1. Ac2NBr3 [Ibam]: r2SCAN+rVV10 hole mass (along b) 1.6 m_e, hole mass (along a) 1.7 m_e, hole mass (along c) 3.4 m_e
2. LaBa₂GeSe₅ [Cmc2₁, no. 36]: r2SCAN+rVV10 elastic constant (C11) 104 GPa, elastic constant (C12) 25.5 GPa, elastic constant (C13) 28.1 GPa, elastic constant (C22) 51.8 GPa, elastic constant (C23) 25.9 GPa, elastic constant (C33) 44.2 GPa
3. Y2SnS [R3m]: DFT-r2SCAN colour CIELAB (L*) 80, colour CIELAB (a*) -2, colour CIELAB (b*) 10, colour CIELAB (C*) 10
4. Au₄Mg₃ [R3̄, no. 148]: DFT-r2SCAN mean interband ε2 from 800 to 2500 nm 48
5. Ga₄ZnMg [P1̄, no. 2]: DFT-r2SCAN field gradient Vzz (Mg) -1.04 ×10²¹ V/m², field gradient's asymmetry (Mg) 0.53, quadrupole coupling size (Mg) 5.03 MHz, highest NQR line (Mg) 1.44 MHz, field gradient Vzz (Zn) -3.65 ×10²¹ V/m², field gradient's asymmetry (Zn) 0.52
6. BaAuZn2 [R3m]: DFT-r2SCAN colour CIELAB (L*) 83, colour CIELAB (a*) -6, colour CIELAB (b*) 23, colour CIELAB (C*) 24
7. ZnMgSc₂ [P4/mmm, no. 123]: DFT-r2SCAN elastic constant (C11) 95.9 GPa, elastic constant (C12) 41.1 GPa, elastic constant (C13) 55.3 GPa, elastic constant (C33) 66.0 GPa, elastic constant (C44) 67.5 GPa, elastic constant (C66) 45.5 GPa
8. Ti₄CoSe₈ [C2/m, no. 12]: DFT-r2SCAN resistivity times mean free path along worst axis 99.2 ×10⁻¹⁶ Ω m², spin polarisation of current -31 %